Calculated properties

1. HfZr4TiSi4 in P4/m, neutral Ti-on-Zr antisite, 30-atom cell: DFT (PBEsol) DOS near E$_F$ (about ±0.4 eV) 0.781 states/eV per atom
2. Ca$_2$Mg$_3$Y in P4/mmm, zinc atom occupying a magnesium lattice site (14-fold site), 1 in every 12 substituted: GAM substitution energy E$_{sub}$ -0.1 eV
3. Hf$_3$TiS$_4$Se$_4$, chlorine atom occupying a sulfur lattice site (site 4 of 4) in a sheet, 1 in every 12 substituted: r2SCAN meta-GGA (remark: doubtful) total spin moment per cell 1 μB, maximum atom-resolved spin moment 0.252 μB
4. Y6Al2O in Fm-3m, Ge substituting for Al, 25% Ge: r2SCAN meta-GGA length of lattice vector a 9.531 Å, mean distance between the dopant and its 12 nearest neighbours 3.360 Å, relative change in volume per atom -1.077 %
5. YIr2O6 in P-31m, (11-20) surface, 5.2 Å film: DFT (PBEsol) (remark: not the ground state) DOS near E$_F$ (about ±0.2 eV) 0.640 states/eV per atom, DOS spin polarization near E$_F$ 5.95 %, maximum atom-resolved spin moment 0.139 μB
6. Ta$_4$Ni$_3$PtSi$_4$ in P-43m: mBEEF V/N 15 Å^3/atom
7. Y$_4$ScAg$_5$ in P4/mmm: r2SCAN+rVV10 ΔH$_f$ -0.3 eV atom⁻¹
8. ZrSnS$_3$Se in P1: rVV10 DOS near E$_F$ (about ±0.4 eV) 0.189 states/eV per atom